Task: estimate the rev-vdW-DF2 result for the neutral V_Ge defect (next to 1 Ge) in Ba5Ge3 (P4/ncc, no. 130) (32 atoms per supercell).
Answer: density of states within about 0.4 eV of the Fermi level 0.618 states/eV per atom

Task: estimate the PBEsol result for the MoNbN2 (11-20) surface (P-6m2, no. 187) (7.3 Å thick film).
Answer: density of states within about 0.2 eV of the Fermi level 0.416 states/eV per atom